DFT results

| Crystal | Symmetry | Theory | Remark | MgSnO₃–MgGeO₃ mixing energy (R3̄ endmembers as reference) [meV atom⁻¹] |
|---|---|---|---|---|
| Mg2SnGeO6 | R3 | HSEsol | doubtful: it includes the strain energy of another functional's geometry | 12.03 |